DFT results

Within MACE-MPA-0 (machine-learned potential), Ca<sub>2</sub>Co<sub>2</sub>CuO<sub>5</sub> (calcium cobalt copper oxide) (space group Amm2) is found to have a V/N of 12.4 A^3/atom.

A neutral missing Cu atom (8-fold site) in AgCu<sub>2</sub>Al intermetallic (space group P4mm) (vs. pure elements, 32 atoms/cell) was studied in PBEsol, where its defect formation enthalpy ΔH<sub>f</sub> equals 0.82 eV.

Within HSEsol, an Al dopant on a Mn site in In<sub>2</sub>CuMnS<sub>4</sub> (indium copper manganese sulfide) (space group I-42m) (substitution level 1/4) is found to have a net magnetic moment of the simulation cell (spin only) of 11.33 μ_B and a maximum spin magnetic moment on a single atom of 4.219 μ_B.

A (100) slab of Mg<sub>2</sub>Cd<sub>3</sub>Te<sub>5</sub> (magnesium cadmium telluride) (space group I-4m2) (t<sub>film</sub> = 9.2 Å) was studied in PBEsol, where its surface energy σ equals 0.30 J m⁻².

Ba<sub>2</sub>MgCd intermetallic (space group P4/mmm) was studied in HSE06, where its ΔE<sub>f</sub> equals -0.19 eV per atom.

Within PBEsol, a (110) slab of ZrTiCoPd intermetallic (space group P4mm) (t<sub>film</sub> = 8.3 Å) is found to have a workfunction of 3.93 eV.

Within r²SCAN+D3(BJ), a neutral missing Rh atom in MgRhPdGa intermetallic (space group F-43m) (cell size N<sub>atoms</sub> = 32) is found to have a near-Fermi-level density of states (DOS, window half-width ≈ 0.4 eV) of 0.351 states/eV per atom.

Within HSE06, a Mo dopant on a Ta site in TaZnAl<sub>2</sub> intermetallic (space group P4/mmm) (substitution level 1/8) is found to have an energy of substitution of 0.52 eV.

Neutral antisite Mo on the Se sublattice (site 2 of 3) in MoWSSe<sub>3</sub> (space group Pmm2) (vs. pure elements, 48 atoms/cell) was studied in rVV10, where its defect formation enthalpy ΔH<sub>f</sub> equals 4.61 eV.

Within PBEsol, a (100)-oriented film of MgHfBi intermetallic (~11 Å thick ({110} of the parent tetragonal lattice), outermost Mg replaced by Cd) is found to have a near-Fermi-level density of states (DOS, window half-width ≈ 0.2 eV) of 0.448 states/eV per atom.

Within r²SCAN+rVV10, CoNi<sub>2</sub>Sn<sub>4</sub> intermetallic (space group C2/m) (remark: doubtful: it includes the strain energy of another functional's geometry) is found to have a ΔE<sub>f</sub> of -0.12 eV per atom.

Ga<sub>3</sub>B<sub>2</sub>P<sub>3</sub>Sb<sub>2</sub>(11-20) (space group R3m) (t<sub>film</sub> = 5.6 Å) was studied in PBEsol, where its electron affinity (EA) equals 4.72 eV.

Mg4Pt5Cu (space group P4/mmm) was studied in PBEsol, where its V/N equals 14.9 A^3/atom.

The (100) surface of RbKBi2O4 (space group C2) (9.8 Å film) was studied in HSE06, where its electron affinity (EA) equals 2.50 eV.

Within MS-PBEl, the (110) surface of TaPdZn2 (space group P4/mmm) (10.1 Å film) (remark: doubtful: it includes the strain energy of another functional's geometry) is found to have a surface energy σ of 1.81 J m⁻².

Within PET-OMat-S (machine-learned potential), Rb2NiS2 (space group Immm) is found to have a V/N of 25.5 A^3/atom.